DFT results

monoclinic KBiO2 (C2/c) was studied in AFQMC on cohesion (against r²SCAN), where its correction by AFQMC to the cohesive energy equals 0.04 eV per atom.
Within AFQMC on cohesion (against r²SCAN+rVV10), monoclinic Ga2AlAsSe3 (Cm) is found to have a correction by AFQMC to the cohesive energy of -0.07 eV per atom.
KAlO2 (Fd-3m) was studied in AFQMC on cohesion (against r²SCAN), where its correction by AFQMC to the cohesive energy equals 0.00 eV per atom.
monoclinic KSbS2 (C2/c) was studied in AFQMC on cohesion (against r²SCAN), where its correction by AFQMC to the cohesive energy equals 0.07 eV per atom.
rhombohedral MgSiF6 (R-3) was studied in AFQMC on cohesion (against r²SCAN), where its correction by AFQMC to the cohesive energy equals -0.01 eV per atom.
HgCd2O3 (R-3m) was studied in AFQMC on cohesion (against r²SCAN), where its correction by AFQMC to the cohesive energy equals -0.02 eV per atom.
chalcopyrite LiInTe2 was studied in AFQMC on cohesion (against r²SCAN+rVV10), where its correction by AFQMC to the cohesive energy equals -0.06 eV per atom.
trigonal Al2CS (P-3m1) was studied in AFQMC on cohesion (against r²SCAN), where its correction by AFQMC to the cohesive energy equals 0.04 eV per atom.
Within AFQMC on cohesion (against r²SCAN), Ba2MgTeO6 (Fm-3m) is found to have a correction by AFQMC to the cohesive energy of -0.02 eV per atom.
Within AFQMC on cohesion (against r²SCAN), rock-salt ZnO is found to have a correction by AFQMC to the cohesive energy of 0.05 eV per atom.
tetragonal Rb4OBr2 (I4/mmm) was studied in AFQMC on cohesion (against r²SCAN+rVV10), where its correction by AFQMC to the cohesive energy equals -0.07 eV per atom.
Within AFQMC on cohesion (against r²SCAN), rhombohedral BaSrAuN (R3m) is found to have a correction by AFQMC to the cohesive energy of -0.09 eV per atom.